Computed values

[rev-vdW-DF2] solid Ba(C13H25N2)2 (C13H25N2 has SMILES CC(=CC(C)=NC(C)(C)C)[N-]C(C)(C)C), molecular crystal, space group P21/c, Z = 4 in the primitive cell: Ba-N bond length (avg.) = 2.677 Å, Ba-C bond length (avg.) = 3.181 Å, shortest H···H contact between neighboring molecules = 2.13 Å, closest approach of carbon and hydrogen atoms in different molecules = 2.77 Å, shortest C···C contact between neighboring molecules = 3.61 Å, closest approach of barium and carbon atoms in different molecules = 4.24 Å